Calculated properties

trigonal ScGa₂Al₃N₆ (P3m1); PET-OMat-S (machine-learned potential); elastic stiffness c44 74.15 GPa; Voigt-Reuss-Hill Poisson ratio ν_VRH 0.272; longitudinal wave velocity of the polycrystalline aggregate 8.421 km s⁻¹; transverse sound velocity vt of the polycrystalline aggregate 4.716 km s⁻¹; Debye temperature derived from elastic moduli 689.4 K
rhombohedral SnSiC₂ (R3m); PET-OMat-S (machine-learned potential); elastic stiffness c44 104.6 GPa